First-principles data

- RhNb (space group P4/mmm), Bi-on-Nb substitution, on 1 of 16 sublattice sites: HSEsol N(E) within ~0.4 eV of E_F 0.650 states/eV per atom
- Al3AuCa3Ge2 (space group P31m), neutral interstitial B atom, calculated in a cell of 27 atoms: DFT-PBEsol N(E) within ~0.4 eV of E_F 0.272 states/eV per atom
- Sn2Sc6Si (space group P31m), Ti-on-Sc substitution (12-fold site), on 1 of 18 sublattice sites: DFT-PBEsol N(E) within ~0.4 eV of E_F 1.309 states/eV per atom, DOS spin polarization near E_F -2.32 %, total spin magnetic moment of the cell 2.808 μB, largest single-site spin moment (m_max) 0.479 μB
- δ-Sb2Te, As-on-Sb substitution (site 1 of 3), on 1 of 24 sublattice sites: HSE06+D3(BJ) (remark: doubtful) N(E) within ~0.4 eV of E_F 0.109 states/eV per atom
- La2MnRh4B4 (space group C2/m): DFT-PBEsol N(E) within ~0.4 eV of E_F 0.353 states/eV per atom, DOS spin polarization near E_F -35.21 %, largest single-site spin moment (m_max) 1.448 μB, La2Mn5B4–La2Rh5B4 mixing energy (Fmmm endmembers as reference) -9.201 meV per atom
- NiIrSi (space group P4/nmm): LAK N(E) within ~0.4 eV of E_F 0.805 states/eV per atom
- MoW2NbS8 (space group Imm2), Sb-on-W substitution, on 1 of 4 sublattice sites: r2SCAN+D3(BJ) N(E) within ~0.4 eV of E_F 0.354 states/eV per atom
- RhIr3Nb4 (space group Pmmm), neutral interstitial B atom, calculated in a cell of 32 atoms: DFT-PBEsol N(E) within ~0.4 eV of E_F 0.733 states/eV per atom
- CuAl2-type Fe2B, As-on-Fe substitution, on 1 of 16 sublattice sites: r2SCAN+rVV10 N(E) within ~0.4 eV of E_F 0.502 states/eV per atom, DOS spin polarization near E_F -42.33 %, total spin magnetic moment of the cell 33.13 μB, largest single-site spin moment (m_max) 2.549 μB
- Zn3Pt2Ge2 (space group P63/mmc), Al-on-Zn substitution (9-fold site), on 1 of 18 sublattice sites: DFT-PBEsol N(E) within ~0.4 eV of E_F 0.278 states/eV per atom
- Co4Mn3Si (space group I4/mmm): DFT (LDA) N(E) within ~0.4 eV of E_F 0.730 states/eV per atom, DOS spin polarization near E_F 57.79 %, largest single-site spin moment (m_max) 2.770 μB
- InNb3 (space group P4/mmm), Sn-on-In substitution, on 1 of 8 sublattice sites: SOGGA11 N(E) within ~0.4 eV of E_F 0.654 states/eV per atom
- Cu3AgCo (space group I4mm): DFT-r2SCAN N(E) within ~0.4 eV of E_F 0.536 states/eV per atom, DOS spin polarization near E_F -52.72 %, largest single-site spin moment (m_max) 1.885 μB
- Hf12Ga3SiC8 (space group P-62m), far pair: DFT-r2SCAN N(E) within ~0.4 eV of E_F 0.206 states/eV per atom, binding energy E_b of the defect pair (negative for attraction) -0.303 eV
- Zr8C3N5 (space group Cm), neutral C-site vacancy (site 3 of 3), calculated in a cell of 48 atoms: DFT-r2SCAN N(E) within ~0.4 eV of E_F 0.262 states/eV per atom
- Al3Cu2Sc (space group P6/mmm): DFT-r2SCAN N(E) within ~0.4 eV of E_F 0.280 states/eV per atom
- NiCo8Pd2 (space group C2/m): DFT-r2SCAN N(E) within ~0.4 eV of E_F 0.815 states/eV per atom, DOS spin polarization near E_F -68.22 %, largest single-site spin moment (m_max) 2.061 μB
- CaPt4Ga6 (space group P-6m2), Ag substituting for Pt (10-fold site), 1 in 12: DFT-PBEsol N(E) within ~0.4 eV of E_F 0.352 states/eV per atom
- MoN (space group P63/mmc): DFT-PBEsol N(E) within ~0.4 eV of E_F 0.433 states/eV per atom
- Y2Ta2C3 (space group P-1): r2SCAN+SOC N(E) within ~0.4 eV of E_F 0.388 states/eV per atom
- Cu5AgP (space group P4/mmm): MVS N(E) within ~0.4 eV of E_F 0.315 states/eV per atom
- InPd2O4 (space group C2/c): OFR2 N(E) within ~0.4 eV of E_F 0.346 states/eV per atom
- Al10NiMo (space group R-3), Mn-on-Ni substitution, on 1 of 4 sublattice sites: r2SCAN+rVV10 N(E) within ~0.4 eV of E_F 0.443 states/eV per atom
- Pt9Hf2Sc (space group P4/mmm): DFT-HSE06 N(E) within ~0.4 eV of E_F 0.289 states/eV per atom